ordered K1.5Na0.5O (Ibam, #72)
functional: DFT (PBE)
computed band gap E_g: 1.6 eV

silver hexathiohypodiphosphate (P-1, #2)
functional: hybrid DFT (HSE06)
computed band gap E_g: 2.9 eV

CeFe3Si2 (P6/mmm, #191)
functional: DFT (r2SCAN)
computed band gap E_g: 0.0 eV

In3Se4Tl (I422, #97)
functional: hybrid DFT (HSE06)
computed band gap E_g: 0.8 eV